DFT results

formula	case	functional	remark	result
In-P bond-breaking step in wet etching of InP (modeled by the In(OH)2(H2O)-PH2 cluster) by liquid water	pure-water hydrolysis, 3 explicit water molecules added	ωB97M-V/SMD//B3LYP-D4	this method missed its lab check; no saddle was found, so a constrained structure stands in for it; includes the metal's uptake of water; the metal may hold too few waters	G_rel(TS2) at 25 °C (In–P bond rupture, isolated reactants = 0) 98.4 kJ mol⁻¹
the aqueous cleavage of the Si-O bond of SiH2(OH)-OSiH3 (a cluster model of hydrogen silsesquioxane) by HF2⁻	3 further explicit waters, etchant at 1 mol/L, associative path	LC-ωPBE-D3(BJ)/SMD//B3LYP-D4	this method missed its lab check; no saddle was found, so a constrained structure stands in for it	Gibbs free energy of TS2 (Si–O bond cleavage with H transfer) relative to the separated reactants at 25 °C 45.7 kJ mol⁻¹